Within DFT (PBEsol), Bi5 Pb1 (P-62m) (at 3 GPa) (remark: doubtful) is found to have a D(E) averaged from about 0.2 eV below to about 0.2 eV above E_F of 0.535 states/eV per atom.
Within PET-OMat-S (machine-learned potential), SnGe (I212121) (-2.4% biaxial strain in the (001) plane, other dimensions held) is found to have a strain energy of 11.60 meV atom⁻¹ and a mean biaxial stress (tension positive) of -2.730 GPa.
Al3 As1 P2 (P3m1) was studied in HSE06@PBE, where its calculated E_gap equals 2.03 eV.
Fe2 V1 (P-3m1) was studied in PET-OMat-S (machine-learned potential), where its E_f equals 0.11 eV/atom.